Within PBE0-D3(BJ)//ωB97X-D3(BJ), the gas-phase DI channel e⁻ + GeH2Br2 → 2e⁻ + GeH2Br⁺ + Br (remark: not checked against measurements) is found to have a thermochemical reaction threshold ΔE(0 K) of 11.31 eV. dissociative electron capture by gaseous CF3Cl to give CF3 + Cl⁻ was studied in CCSD(T)//ωB97X-D3(BJ) (remark: not checked against measurements), where its thermochemical reaction threshold ΔE(0 K) equals 0.16 eV. Within CCSD(T)//ωB97X-D3(BJ), dissociative electron ionisation of an isolated PtOBr molecule giving neutral PtBr, O⁺ and 2 outgoing electrons (remark: not checked against measurements; a large triples correction; a ground state's spin is unsure) is found to have a thermochemical reaction threshold ΔE(0 K) of 17.49 eV. the gas-phase DI channel e⁻ + Si(CF3)F2 → 2e⁻ + Si(CF3)F⁺ + F was studied in B2GP-PLYP-D3(BJ)//ωB97X-D3(BJ) (remark: not checked against measurements), where its thermochemical reaction threshold ΔE(0 K) equals 14.73 eV. dissociative electron ionisation of an isolated RuO2I molecule giving neutral RuOI, O⁺ and 2 outgoing electrons was studied in CCSD(T)//ωB97X-D3(BJ) (remark: not checked against measurements; some of this molecule's thresholds have a large triples correction; a ground state's spin is unsure), where its thermochemical reaction threshold ΔE(0 K) equals 18.80 eV. Within B2GP-PLYP-D3(BJ)//ωB97X-D3(BJ), the gas-phase dissociative ionization e⁻ + Rh(OMe)2 → Rh(OMe) + OCH3⁺ (rearranged) + 2 e⁻ (remark: not checked against measurements) is found to have a thermochemical reaction threshold ΔE(0 K) of 10.24 eV. Within r2SCAN-D4//ωB97X-D3(BJ), the Co(CO)2(NO)⁻ + NH3⁺ ion-pair channel of gas-phase Co(CO)2(NO)(NH3) under electron impact (remark: not checked against measurements) is found to have a thermochemical reaction threshold ΔE(0 K) of 9.00 eV. Within PBE0-D3(BJ)//ωB97X-D3(BJ), Cl atom elimination from BCl3(AsH3) upon gas-phase electron capture to leave the BCl2(AsH3)⁻ anion (remark: not checked against measurements) is found to have a thermochemical reaction threshold ΔE(0 K) of 3.51 eV. Within ωB97M-V//ωB97X-D3(BJ), the gas-phase dissociative ionization e⁻ + HfCp(OMe)3 → Hf(OMe)3 + Cp⁺ + 2 e⁻ (remark: not checked against measurements) is found to have a thermochemical reaction threshold ΔE(0 K) of 12.54 eV. Within PBE0-D3(BJ)//ωB97X-D3(BJ), the gas-phase dissociative ionization e⁻ + AlMe2(NHMe) → AlMe2 + NHMe⁺ (rearranged) + 2 e⁻ (remark: not checked against measurements) is found to have a thermochemical reaction threshold ΔE(0 K) of 10.22 eV. the gas-phase dissociative ionization e⁻ + ReO(OMe) → ReO⁺ + OCH3 + 2 e⁻ was studied in CCSD(T)//ωB97X-D3(BJ) (remark: not checked against measurements; some of this molecule's thresholds have a large triples correction; a ground state's spin is unsure), where its thermochemical reaction threshold ΔE(0 K) equals 13.09 eV. the gas-phase DEA channel AlCl3(OH2) + e⁻ → AlCl3⁻ + H2O was studied in PBE0-D3(BJ)//ωB97X-D3(BJ) (remark: not checked against measurements), where its thermochemical reaction threshold ΔE(0 K) equals -0.34 eV. Within B2GP-PLYP-D3(BJ)//ωB97X-D3(BJ), the gas-phase dissociative electron attachment e⁻ + APTES → CH3CH2OSi(O)(OCH2CH3)CH2CH2CH2NH2 + C2H5⁻ (parent molecule: (3-aminopropyl)triethoxysilane) (remark: not checked against measurements) is found to have a thermochemical reaction threshold ΔE(0 K) of 4.19 eV. the gas-phase dissociative ionization e⁻ + Me2S → SMe⁺ + CH3 + 2 e⁻ (parent molecule: dimethyl sulfide) was studied in ωB97M-V//ωB97X-D3(BJ) (remark: not checked against measurements), where its thermochemical reaction threshold ΔE(0 K) equals 12.31 eV. Within r2SCAN-D4//ωB97X-D3(BJ), Br⁻ formation from gaseous GeClBr3 by electron-induced ion-pair dissociation, leaving GeClBr2⁺ (remark: not checked against measurements) is found to have a thermochemical reaction threshold ΔE(0 K) of 8.03 eV. the gas-phase dissociative ionization e⁻ + Ni(O)H → NiO⁺ + H + 2 e⁻ was studied in ωB97M-V//ωB97X-D3(BJ) (remark: not checked against measurements; a ground state's spin is unsure), where its thermochemical reaction threshold ΔE(0 K) equals 11.25 eV. H⁻ formation from gaseous IrH(CO) by electron-induced ion-pair dissociation, leaving Ir(CO)⁺ was studied in CCSD(T)//ωB97X-D3(BJ) (remark: not checked against measurements; includes a large, rough spin-orbit shift), where its thermochemical reaction threshold ΔE(0 K) equals 10.76 eV. the gas-phase dissociative ionization e⁻ + acnac → CH3C(O)CHC(CH3)NCH2⁺ + H + 2 e⁻ (parent molecule: the neutral radical of the 4-methylamino-3-penten-2-onato ligand) was studied in B2GP-PLYP-D3(BJ)//ωB97X-D3(BJ) (remark: not checked against measurements), where its thermochemical reaction threshold ΔE(0 K) equals 9.86 eV. the gas-phase dissociative ionization e⁻ + RhMe(CO) → Rh(CO)⁺ + CH3 + 2 e⁻ was studied in B2GP-PLYP-D3(BJ)//ωB97X-D3(BJ) (remark: not checked against measurements), where its thermochemical reaction threshold ΔE(0 K) equals 10.32 eV. the gas-phase dissociative electron attachment e⁻ + GeCl3(NHMe) → GeCl3 + NHMe⁻ was studied in r2SCAN-D4//ωB97X-D3(BJ) (remark: not checked against measurements), where its thermochemical reaction threshold ΔE(0 K) equals 2.75 eV. the gas-phase dissociative ionization e⁻ + IrCp(CO) → IrCp + CO⁺ + 2 e⁻ was studied in r2SCAN-D4//ωB97X-D3(BJ) (remark: not checked against measurements; a ground state's spin is unsure), where its thermochemical reaction threshold ΔE(0 K) equals 17.15 eV. Within B2GP-PLYP-D3(BJ)//ωB97X-D3(BJ), S⁻ formation from gaseous MoO2S by electron-induced ion-pair dissociation, leaving MoO2⁺ (remark: not checked against measurements; spin-contaminated) is found to have a thermochemical reaction threshold ΔE(0 K) of 11.08 eV. the gas-phase DI channel e⁻ + SO(OH)2 → 2e⁻ + SO2(OH)⁺ + H (parent molecule: sulfurous acid) was studied in B2GP-PLYP-D3(BJ)//ωB97X-D3(BJ) (remark: not checked against measurements), where its thermochemical reaction threshold ΔE(0 K) equals 13.15 eV. Within r2SCAN-D4//ωB97X-D3(BJ), the gas-phase DEA channel Zn(NH2)2 + e⁻ → Zn(NH2)⁻ + NH2 (remark: not checked against measurements) is found to have a thermochemical reaction threshold ΔE(0 K) of 2.32 eV. the gas-phase ion-pair formation e⁻ + Co(MeCp)(CO) → Co(MeCp)⁻ + CO⁺ + e⁻ was studied in ωB97M-V//ωB97X-D3(BJ) (remark: not checked against measurements), where its thermochemical reaction threshold ΔE(0 K) equals 15.39 eV. the gas-phase DEA channel Nb(OH)3 + e⁻ → Nb(OH)2 + OH⁻ was studied in B2GP-PLYP-D3(BJ)//ωB97X-D3(BJ) (remark: not checked against measurements; a ground state's spin is unsure), where its thermochemical reaction threshold ΔE(0 K) equals 2.80 eV. Within B2GP-PLYP-D3(BJ)//ωB97X-D3(BJ), the gas-phase ion-pair formation e⁻ + nHexNH2 → NH2CH2CH2CH2CH2⁺ (rearranged) + C2H5⁻ + e⁻ (parent molecule: hexylamine) (remark: not checked against measurements) is found to have a thermochemical reaction threshold ΔE(0 K) of 9.08 eV. dissociative electron ionisation of an isolated HfOCl molecule giving neutral HfO, Cl⁺ and 2 outgoing electrons was studied in CCSD(T)//ωB97X-D3(BJ) (remark: not checked against measurements), where its thermochemical reaction threshold ΔE(0 K) equals 17.02 eV. dissociative electron capture by gaseous WOI to give WO + I⁻ was studied in PBE0-D3(BJ)//ωB97X-D3(BJ) (remark: not checked against measurements; a ground state's spin is unsure), where its thermochemical reaction threshold ΔE(0 K) equals 0.39 eV. O atom elimination from NbOBr2 upon gas-phase electron capture to leave the NbBr2⁻ anion was studied in CCSD(T)//ωB97X-D3(BJ) (remark: not checked against measurements; a large triples correction; a ground state's spin is unsure), where its thermochemical reaction threshold ΔE(0 K) equals 5.86 eV. the gas-phase ion-pair formation e⁻ + Ti(vinyl)Cl3 → Ti(vinyl)Cl2⁺ + Cl⁻ + e⁻ was studied in CCSD(T)//ωB97X-D3(BJ) (remark: not checked against measurements; some of this molecule's thresholds have a large triples correction), where its thermochemical reaction threshold ΔE(0 K) equals 8.38 eV. Within B2GP-PLYP-D3(BJ)//ωB97X-D3(BJ), the gas-phase dissociative ionization e⁻ + ZnCl(OMe) → ZnCl⁺ + OCH3 + 2 e⁻ (remark: not checked against measurements) is found to have a thermochemical reaction threshold ΔE(0 K) of 12.41 eV.